At the r2SCAN ΔSCF on r2SCAN+rVV10 geometries level, a C atom (in C2H7GaN; bonded to 2 H, C and Ga) of the adsorbed product of the step N-GaEt2* + NH3 → N-GaEt(NH2)* + C2H6 (earlier: GaEt3 binds at N-H and loses Et as C2H6) on β-Si3N4(0001) with 6.0 NH2 and 6.0 NH per nm² (coverage 0.67 per nm²) (remark: not checked against measurements; the product may have lower forms) shows a core-level C 1s binding-energy shift (relative to C bonded to 2 H, C and Ga in gaseous GaEt3) of -1.54 eV, an initial-state part of the C 1s shift (relative to C bonded to 2 H, C and Ga in gaseous GaEt3) of -0.56 eV and a final-state (screening) part of the C 1s shift (relative to C bonded to 2 H, C and Ga in gaseous GaEt3) of -0.98 eV.

At the ωB97M-V/SMD//B3LYP-D4 with no outer waters level, the complexation reaction [Sn(OH)4(H2O)2] + C2H4O2 ⇌ [Sn(C2H3O2)(OH)3(H2O)2] + H2O in aqueous medium (ligand, in any protonation state: acetate) (remark: not checked against measurements, and ωB97M-V/SMD's mean absolute error on binding constants is 8.1 log units) shows a logarithm of the equilibrium constant (log_10 K) at 25 °C of 1.9 and a ΔG° of reaction at 25 °C of -10.6 kJ mol⁻¹.